an O vacancy with added S near the interface of amorphous SiO2 on amorphous InGaZnO4 (model 2), 6.6 Å into the amorphous InGaZnO4 from interface 1 by TASK (remark: one site in one model; a metastable level in HSE06; the same calculation in HSE06 missed its lab check) -> (+2/+1) charge transition level above the VBM of amorphous InGaZnO4 1.20 eV
near-interfacial V_O defect with one H atom added, a-HfO2 on a-InGaZnO4, 1.1 Å from interface 1 on the amorphous HfO2 side by HSE06 (remark: one site in one model; one charge is only metastable; the passivant doesn't stay bonded at the defect; a nearby site is lower; a lower state of another sort isn't counted; includes a wider rearrangement of the stack; this method missed its lab check) -> (+3/+1) charge transition level above the VBM of amorphous InGaZnO4 3.53 eV
extra H atom at an interstitial site near the amorphous Al2O3/amorphous InGaZnO4 interface, 4.5 Å deep in the amorphous InGaZnO4 measured from interface #1, number of bonds: 1 to O for charge +1 e, 1 to Ga for charge -1 e by r²SCAN (remark: one site in one model; a metastable level in HSE06; the glass itself may hold the carrier; the H stays a proton, with its electrons on the stack's own atoms; the same calculation in HSE06 missed its lab check) -> (0/-1) charge transition level above the VBM of amorphous InGaZnO4 0.15 eV